Formula	System	Method	Remark	Result
α-gallium mononitride	Nᵢ-Mn_Ga pair, charge 0, spin 5/2, about C1 symmetry, nucleus: N with 1 N at 1.30 Å, 2 Ga at 1.96 to 1.98 Å and 1 Mn at 2.01 Å, part of the defect, 2.01 Å from the atom with the most spin	PBEsol on HSE06 geometries	a state with opposed spins is lower; not HSE06's ground state	isotropic ¹⁴N hyperfine coupling a 1.11 MHz; axial ¹⁴N hyperfine coupling b (A∥ = a + 2b) 2.48 MHz; quadrupole coupling eQVzz/h of ¹⁴N -1.86 MHz; net spin on the atom (in its Voronoi cell) 0.191 electrons
zincblende boron nitride	Mg_B-Be_B pair, charge -1, spin 1/2, about Cs symmetry, nucleus: N with 3 B at 1.53 to 1.54 Å and 1 Be at 1.67 Å, 2.42 Å from the atom with the most spin	DD-PBE0 on HSE06 geometries	-	isotropic ¹⁴N hyperfine coupling a 12.5 MHz; axial ¹⁴N hyperfine coupling b (A∥ = a + 2b) 7.48 MHz; quadrupole coupling eQVzz/h of ¹⁴N -1.01 MHz; net spin on the atom (in its Voronoi cell) 0.122 electrons
wurtzite aluminium nitride	Zn_Al-Ca_Al pair, charge 0, spin 1, about C1 symmetry, nucleus: N with 3 Al at 1.90 to 1.94 Å and 1 Ca at 2.23 Å, with the most spin	HSE	-	isotropic ¹⁴N hyperfine coupling a 11.4 MHz; axial ¹⁴N hyperfine coupling b (A∥ = a + 2b) 17.8 MHz; quadrupole coupling eQVzz/h of ¹⁴N 5.17 MHz; field-gradient asymmetry η 0.01; net spin on the atom (in its Voronoi cell) 0.751 electrons; net s spin on the atom (in its PAW sphere) 0.018 electrons
β-trisilicon tetranitride	Mg_Si-C_Si pair, charge -1, spin 1/2, about C1 symmetry, nucleus: N with 2 Si at 1.68 Å and 1 Mg at 1.97 Å, 2.59 Å from the atom with the most spin	HSE	-	isotropic ¹⁴N hyperfine coupling a 23.6 MHz; axial ¹⁴N hyperfine coupling b (A∥ = a + 2b) 13.0 MHz; quadrupole coupling eQVzz/h of ¹⁴N -1.94 MHz; field-gradient asymmetry η 0.19; net spin on the atom (in its Voronoi cell) 0.246 electrons; net s spin on the atom (in its PAW sphere) 0.011 electrons